Calculated properties

Within DFT-PBEsol, the (100) surface of Hf2PdCu2 (P4/mbm) (t_film = 3.4 Å) is found to have a γ_surf of 2.0 J/m^2.